Computed values

Q: What does r²SCAN shifted to the HSE06 gap give for Ag3Bi3GeS8 (R-3m)?
A: The theoretical absorption onset energy minus bandgap is 0.67 eV, the direct-transition absorption onset at α = 10 × 10⁴ cm⁻¹ is 2.45 eV, the α at 589 nm (direct transitions only) is 5.8 per μm and the ideal PCE at 0.5 μm absorber thickness (direct transitions only) is 14.9 %.

Task: estimate the r2SCAN meta-GGA result for Y6PdAl2 (P42/mnm).
Answer: lightness in the CIE L*a*b* color space 79, redness (a*) 0.00, CIELAB b* 7 and CIELAB chroma 7

Q: What does r2SCAN meta-GGA give for Pt2Si3 (Pnma)?
A: The resistivity × MFP, worst axis is 111 ×10⁻¹⁶ Ω m².

Task: estimate the r²SCAN+rVV10 result for InP5 (Pmc21).
Answer: mean Bader charge on indium atoms 0.64 e and mean Bader charge on phosphorus atoms -0.13 e